First-principles data

a-InGaZnO4 obtained at a quenching rate of 270 K ps⁻¹, In atom (neighbours O at 2.14, 2.14, 2.15, 2.18 and 2.24 Å; nearest metal Zn at 3.08 Å; 2.29 Å from the defect) at an O vacancy (charge +1; the missing O was bonded to 2 In, 1 Ga and 1 Zn; nearest metals Ga at 1.9 Å, Zn at 2.0 Å, In at 2.2 Å, In at 2.3 Å and In at 3.7 Å) by HSE06 on r²SCAN geometries (remark: not checked against measurements; a learned potential made the glass; it may ionize in a larger cell; this method's Ga and In couplings were 30 to 70% too small in two measured radicals; the isotropic part lacks core polarization; this form is never the stable one in HSE06) → isotropic hyperfine constant A_iso of ¹¹⁵In 878 MHz, principal ¹¹⁵In hyperfine coupling constant of least magnitude 865 MHz, principal ¹¹⁵In hyperfine coupling constant of intermediate magnitude 866 MHz, strongest principal hyperfine coupling to the indium-115 nucleus 904 MHz